Compound, Case, Theory, Remark, Result
gas-phase dissociation MoCl4(OMe)⁺ → MoCl4⁺ + OCH3, -, ωB97M-V//ωB97X-D3(BJ), not checked against measurements; far from the other functionals, dissociation energy at 0 K 2.25 eV
"benzotriazole adsorbed on fluorinated monoclinic HfO2(-111), with 18.3 F per nm²", "coverage 0.76 per nm², intact", r2SCAN+rVV10, "the surface is metastable, as it has a lower form; a bond of the surface opens", "q_ads (Bader, net) 0.21 e; vacuum level shift upon adsorption -1.54 eV"
the gas-phase protolysis Co(CH2CHCH2)(CO)3 + N2H4 → Co(NH2NH)(CO)3 + CH3CHCH2, -, ωB97M-V//ωB97X-D3(BJ), -, Eckart tunnelling factor κ at 100 °C for the highest TS 4.1; Eckart tunnelling factor κ at 200 °C for the highest TS 2.3; Eckart tunnelling factor κ at 300 °C for the highest TS 1.7; Eckart tunnelling factor κ at 400 °C for the highest TS 1.5
gas-phase reaction HfEt4 + H2S → HfEt3(SH) + C2H6, -, PBE0-D3(BJ), -, size of the imaginary frequency along the reaction coordinate at the transition state 561 cm⁻¹; S-H distance of the breaking bond at the TS 1.516 Å; Hf-C distance of the breaking bond at the TS 2.319 Å; RTS(C-H) for bond formation 1.628 Å; RTS(Hf-S) for bond formation 2.862 Å
Al_Hf–V_O pair at the 180° (010) DW in polar o-phase Hf0.5Zr0.5O2 (Pca2_1), "with the tetragonal pattern reversed and the polar layers in register, which is locally Pbca, cations ordered in planes that alternate along c, charge +1, defect at (0, 0, 0) and (0.25, -0.25, -0.25) of the non-polar parent's cell, 3-fold O site, one defect per 53 Å² of wall", r2SCAN on r2SCAN+rVV10 geometries, "not checked against measurements; uncorrected for its images' field, which can attract the wall", "defect binding energy at the domain wall, where positive values favour binding -0.004 eV; absolute energy difference between the two domains 0.690 eV"
amorphous In-Ga-Zn-O (In:Ga:Zn = 1:3:2), "Ga atom (bonded to 4 O; 3.94 Å from the defect) at interstitial H (charge +1; as a hydroxyl; nearest metals Ga at 2.5 Å, Ga at 2.6 Å, In at 2.9 Å, In at 3.3 Å and Zn at 3.5 Å)", r2SCAN, "not checked against measurements; a learned potential made the glass; without the cell's charged background, about 0.2 eV higher per unit of positive charge; with the core hole its sign may differ", initial-state gallium 1s core-electron binding energy minus its mean value in the film without defects -0.49 eV; initial-state Ga 1s core-level shift (CLS) from the same atom's binding energy in the pristine structure -0.09 eV
"initially bare diamond(100), with symmetric dimers (2×1), after adsorbing 7.9 H per nm²", "removal of one surface atom as CH2(g), 1.01 nm² cell", HSE06//r2SCAN+rVV10, not checked against measurements; an upper bound; r2SCAN+rVV10's magnetism here may be an artefact, "minimum removal energy over the sites sampled, any ligands coming from the surface 10.45 eV"
CH2CCH2* dissociation to CH2CCH* + H* at the (111) surface of molybdenum, -, optB88-vdW//rev-vdW-DF2, the same calculation in rev-vdW-DF2 missed its lab check, reaction barrier measured from the adsorbed reactant 0.44 eV; ETS relative to the gas-phase reactant -2.11 eV